Computed values

1. SiGe7 (P-4m2), -2% uniaxial strain along [110]: PET-OMAD-S (machine-learned potential) wavenumber of the lowest-lying optical phonon at the Brillouin zone centre (negative if imaginary) 66.34 1/cm
2. IrAg3 (Cmmm, orthorhombic), keeping the IrRh3 lattice: r2SCAN+SOC DOS within ~0.2 eV of EF 0.528 states/eV per atom, average electron speed at the Fermi level 4.754 10⁵ m/s
3. NbTiMo4 (P3m1, trigonal): PBEsol (remark: doubtful: the average over energy may be far from the value at the Fermi level itself, and can even change the other way) DOS within ~0.2 eV of EF 0.701 states/eV per atom
4. Sc2RuP (Amm2): PBEsol formation energy from the elements -0.95 eV atom⁻¹
5. cubic antiperovskite manganese copper nitride: BEEF-vdW (remark: not the ground state) volume 12.0 Å^3/atom
6. cesium bromide (CsBr) (P6_3/mmc, hexagonal): r²SCAN volume 48.5 Å^3/atom
7. CaYSn2 (P4/mmm, tetragonal): HSE06 calculated energy gap 0.00 eV
8. Ba2Au4ZnGaIn2 (C222, orthorhombic), biaxial ε∥ = +1%, (001) plane: r²SCAN wavenumber of the lowest-lying optical phonon at the Brillouin zone centre (negative if imaginary) 23.06 1/cm
9. NbIrAl2 (P4/mmm, tetragonal): PET-OMAD-S (machine-learned potential) volume 14.9 Å^3/atom
10. Ta2WVC2 (Pm): HISS DOS within ~0.2 eV of EF 0.345 states/eV per atom
11. Cd2AgGaTe4 (I-42m, tetragonal): r²SCAN hole conductivity effective mass (directional harmonic mean) 0.215 mₑ, G_Hill 15.62 GPa, VRH-averaged elastic modulus E 41.81 GPa, elastic constant C11 56.35 GPa, elastic constant C12 36.01 GPa
12. FrKF2 (R-3m, rhombohedral): r²SCAN lattice parameter a 4.058 Å, unit cell dimension c 20.00 Å, D_calc 5.244 g/cm^3, mean nearest-neighbor separation 2.810 Å, shortest bond length from Fr to its first coordination sphere 3.025 Å, longest Fr–neighbour distance in the first coordination sphere 3.025 Å
13. YGaN2 (I-42d, tetragonal): PBEsol (remark: without LO-TO splitting) highest-frequency Γ mode without LO–TO splitting 635 1/cm
14. SrFI (P4/nmm, tetragonal): r²SCAN (remark: doubtful: two programs disagree under PBEsol) unit cell dimension c 9.142 Å [experimental value: a = 4.253, c = 8.833 Å (PbFCl type)]
15. Ir2PtCuAl4 (C222, orthorhombic): rVV10 formation energy from the elements -0.76 eV atom⁻¹
16. Al3N2P (I-4m2): vdW-DF-cx volume 13.3 Å^3/atom